First-principles data

Pb3O4 [Pbam], -0.5% uniaxial deformation along [100]; GGA-PBEsol; hole mass (harmonic mean over directions) 0.417 m_e; energy relative to the unstrained cell 0.077 meV/atom; uniaxial stress, positive in tension -0.297 GPa
Mn2MoN [R-3m]; N12 (remark: not the ground state); volume 10.7 Å³/atom
CsTlZn2Sb2 [P-3m1]; r²SCAN; electron effective mass 0.24 m_e
Ca2Bi2O7 [C2/m]; SevenNet-0 (machine-learned potential); formation energy -1.63 eV/atom
Pt3Pb3STe5 [Cm]; PET-OMat-S (machine-learned potential); lowest optical phonon at the zone centre (negative if imaginary) 13.21 cm⁻¹
Al2TiO5 [Pnnm]; HSE; longest distance from Ti to its first shell of neighbours 1.814 Å
CuNbO3 [P2_1/c]; WC; calculated band gap 0.70 eV [measured: CuNbO3 (monoclinic, C2/m): band gap 2.0 eV]
W3PtS6Se2 [C2/m]; r2SCAN+rVV10; formation energy -0.55 eV/atom